r²SCAN+rVV10 run on OH-covered Cu₂O(100) (5.6 bridging OH per nm²), a model for native Cu oxide, tricarbonyl(trimethylenemethane)ruthenium adsorbed on a full inhibitor layer of acetic acid (bound by AcOH + OH* → C2H3O2* + H2O; 5.6 per nm²), 1.43 nm² surface unit cell finished: shortest carbon–hydrogen distance, from the molecule to an inhibitor = 2.69 Å, height of the precursor Ru atom above the topmost heavy atom of the undisturbed layer = 3.0 Å, net molecular charge in the adsorbed state (Bader partitioning) = 0.00 e
optB88-vdW//rev-vdW-DF2 run on decomposition of surface-bound Ru(CH₃C(CH₂)CC(CH₂)CH₃) to adsorbed Ru and adsorbed CH₃C(CH₂)CC(CH₂)CH₃ on ruthenium (10-11) (remark: the same calculation in rev-vdW-DF2 missed its lab check; only an estimate, as no saddle converged) finished: activation barrier relative to the adsorbed reactant = 0.59 eV
r²SCAN run on monoclinic hafnium oxide (space group P2₁/c, #14), point defect Si_Hf, M_tot = 0 μ_B at q = 0, M_tot = 1 μ_B at q = -1, metastable state at q = 0 (remark: such values missed their lab check) finished: lattice relaxation energy in charge state 0, starting from the relaxed structure of charge state -1 = 1.95 eV
HSE06-D3(BJ)//r²SCAN+rVV10 run on Ge(100)-(2×1) with each dimer carrying OH on one atom and H on the other, OH always on the same side of the row, reaction O-H* + BCl3 → O-BCl2* + HCl (first ligand exchange), surface cell area 1.28 nm² (remark: not checked against measurements) finished: adsorption energy prior to reaction, negative for binding = -1.51 eV, overall reaction energy, from separated reactants to separated products = -0.84 eV, energy of the adsorbed products relative to the separated reactants, before desorption = -1.09 eV, product desorption energy = 0.25 eV